Calculated properties

Li2PbGeTeS2Se (Cm, monoclinic) was studied in r2SCAN (remark: doubtful: the cell and its end members may not have kept one structure), where its excess enthalpy over a mechanical mixture of Cm Li2PbGeS3Se and Cm Li2PbGeTe3Se equals 18.44 meV atom⁻¹. Within rVV10, Li2PbGeTe2SSe (Cm) (remark: doubtful: it includes the strain energy of another functional's geometry) is found to have an excess enthalpy over a mechanical mixture of Cm Li2PbGeS3Se and Cm Li2PbGeTe3Se of 13.04 meV atom⁻¹.